Computed values

According to transition-state theory on RPBE//r²SCAN+rVV10, the reaction PHC(CH3)3* → PH2* + CH2C(CH3)2(g) (β-hydride elimination; the group's β H atom goes to the P atom that bore the alkyl) at the two atoms of one dimer (Ge-PHC(CH3)3 and Ge-H) on 2×1-reconstructed Si(001) with a single atomic layer of Ge at the surface, otherwise H-saturated (2.36 nm² cell) (remark: not checked against measurements; a lower path may exist) has a log10 of the rate constant of crossing the barrier in s⁻¹ (400 °C) of 0.1, a log10 of the rate constant of crossing the barrier in s⁻¹ (600 °C) of 3.4, a log10 of the rate constant of crossing the barrier in s⁻¹ (800 °C) of 5.5 and a log10 of the rate constant of crossing the barrier in s⁻¹ (1000 °C) of 6.9. At the transition-state theory on HSE06-D3(BJ)//r²SCAN+rVV10 level, the reaction PH2C(CH3)3(g) → PHC(CH3)3* + H* (dissociative adsorption) at neighbouring atoms of two dimers in one row (bare Si and bare Si) on clean Si(001)-2×1 (2.36 nm² cell) (remark: r2SCAN+rVV10 missed its lab check on barriers; the path was followed in a higher electronic state) shows a log10 of the rate constant of crossing the barrier in s⁻¹ (from the adsorbed state, 400 °C) of 8.6, a log10 of the rate constant of crossing the barrier in s⁻¹ (from the adsorbed state, 600 °C) of 9.6, a log10 of the rate constant of crossing the barrier in s⁻¹ (from the adsorbed state, 800 °C) of 10.3 and a log10 of the rate constant of crossing the barrier in s⁻¹ (from the adsorbed state, 1000 °C) of 10.7. According to transition-state theory on r²SCAN+rVV10, the reaction N-H* + AlEt3 → N-AlEt2* + C2H6 (first ligand exchange) on β-Si₃N₄(0001) with 6.0 surface NH₂ and 6.0 surface NH species per square nanometre (1.50 nm² cell) (remark: this method missed its lab check on barriers) has a log10 of the rate constant of crossing the barrier in s⁻¹ (from the adsorbed state, 100 °C) of -1.5, a log10 of the rate constant of crossing the barrier in s⁻¹ (from the adsorbed state, 200 °C) of 1.5, a log10 of the rate constant of crossing the barrier in s⁻¹ (from the adsorbed state, 300 °C) of 3.4 and a log10 of the rate constant of crossing the barrier in s⁻¹ (from the adsorbed state, 400 °C) of 4.8. According to transition-state theory on HSE06-D3(BJ)//r²SCAN+rVV10, the reaction GeH3* → GeH2* + H* (decomposition of an adsorbed fragment; the group's H moves to a surface Ge atom that is bonded to its site, and its Ge atom bonds to a surface Ge atom that is bonded to its site) at neighbouring atoms of two dimers in one row (Ge-GeH3 and Ge-H) on (001)-(2×1) surface of Ge, clean away from the reaction site (2.56 nm² cell) (remark: r2SCAN+rVV10 missed its lab check on barriers; a state with two lone dangling bonds may have a lower, spin-polarized form) has a log10 of the rate constant of crossing the barrier in s⁻¹ (300 °C) of 8.1, a log10 of the rate constant of crossing the barrier in s⁻¹ (400 °C) of 8.7 and a log10 of the rate constant of crossing the barrier in s⁻¹ (500 °C) of 9.2. At the transition-state theory on HSE06-D3(BJ)//r²SCAN+rVV10 level, the etch step (*O)3SiF + HF(g) + H2O(g) → (*O)2SiF2 + *OH + H2O(g) (HF breaking the Si-O back bond, with H2O as the proton's relay) on SiO₂ (amorphous, free surface OH: 1.4 nm⁻²) (at the Si that starts bonded to F at 1.58, O at 1.62, O at 1.64 and O at 1.66 Å, whose 1.66 Å bond breaks, 1.45 nm² cell) (remark: r2SCAN+rVV10 missed its lab check on barriers; a lower adsorbed state, with the proton already passed, may exist; one patch of a glass that a learned potential made; one site of one small amorphous model; the surface is metastable, as it has a lower form) shows a log10 of the rate constant of crossing the barrier in s⁻¹ (from the adsorbed state, 25 °C) of 4.6, a log10 of the rate constant of crossing the barrier in s⁻¹ (from the adsorbed state, 250 °C) of 7.7 and a log10 of the rate constant of crossing the barrier in s⁻¹ (from the adsorbed state, 600 °C) of 9.4. According to transition-state theory on rev-vdW-DF2//r²SCAN+rVV10, the reaction Sn (adatom) + Ge (top layer) → Sn (top layer) + Ge (adatom) (an adatom's exchange into the top layer) on clean Si(001)-2×1 terminated by a monolayer of Ge (2.36 nm² cell) (remark: not checked against measurements; a spin crossing wasn't calculated; its electronic state is in doubt) has a log10 of the rate constant of crossing the barrier in s⁻¹ (400 °C) of 5.6, a log10 of the rate constant of crossing the barrier in s⁻¹ (600 °C) of 7.3, a log10 of the rate constant of crossing the barrier in s⁻¹ (800 °C) of 8.3 and a log10 of the rate constant of crossing the barrier in s⁻¹ (1000 °C) of 9.0. According to transition-state theory on rev-vdW-DF2//r²SCAN+rVV10, the reaction NH3 → NH2* + H* (dissociative adsorption) on pristine amorphous InGaZnO₄ (1.16 nm² cell) (remark: r2SCAN+rVV10 missed its lab check on barriers; one patch of a glass that a learned potential made) has a log10 of the rate constant of crossing the barrier in s⁻¹ (from the adsorbed state, 100 °C) of 1.6, a log10 of the rate constant of crossing the barrier in s⁻¹ (from the adsorbed state, 200 °C) of 3.9, a log10 of the rate constant of crossing the barrier in s⁻¹ (from the adsorbed state, 300 °C) of 5.4 and a log10 of the rate constant of crossing the barrier in s⁻¹ (from the adsorbed state, 400 °C) of 6.5. At the transition-state theory on rev-vdW-DF2//r²SCAN+rVV10 level, the ligand transfer O* + NbCl5 → O-NbCl4* + Cl*, which hands Cl to a top In atom (originally bonded to 5 O) on clean In₂O₃(111) slab with the bixbyite structure (1.78 nm² cell) (remark: not checked against measurements; a higher saddle may lie on the way) shows a log10 of the rate constant of crossing the barrier in s⁻¹ (from the adsorbed state, 150 °C) of -1.0, a log10 of the rate constant of crossing the barrier in s⁻¹ (from the adsorbed state, 250 °C) of 1.4 and a log10 of the rate constant of crossing the barrier in s⁻¹ (from the adsorbed state, 350 °C) of 3.1. At the transition-state theory on rev-vdW-DF2//r²SCAN+rVV10 level, the reaction WF5* → WF4* + F* (further dissociation; following WF6 → WF5* + F*; the grafted W is bonded to four Mo of the surface) on pristine Mo(110) surface (1.12 nm² cell) (remark: not checked against measurements) shows a log10 of the rate constant of crossing the barrier in s⁻¹ (100 °C) of 10.4, a log10 of the rate constant of crossing the barrier in s⁻¹ (200 °C) of 10.8, a log10 of the rate constant of crossing the barrier in s⁻¹ (300 °C) of 11.0 and a log10 of the rate constant of crossing the barrier in s⁻¹ (400 °C) of 11.2.